With r²SCAN, we obtain for Tm2MgGe2 in P4/mbm (remark: 4f moments left out) a net magnetization of 0.00 μB/atom.

With r²SCAN, we obtain for Ra8In8O19 in Cm a net magnetization of 0.00 μB/atom.

Calculations on Ba2HfIrO6 in Fm-3m with r²SCAN yield a net magnetization of 0.10 μB/atom.

With r²SCAN, we obtain for Y3As2Te in I4/mmm a net magnetization of 0.00 μB/atom.

Calculations on Nb3Te2 in I4/mmm with rev-vdW-DF2 yield a net magnetization of 0.00 μB/atom.

With r²SCAN, we obtain for LaSnF7 in P2_1/c a net magnetization of 0.00 μB/atom.

With HSE, we obtain for CdAl4O7 in C2/c a net magnetization of 0.00 μB/atom.

Calculations on Lu6WO12 in R-3 with r²SCAN+rVV10 yield a net magnetization of 0.00 μB/atom.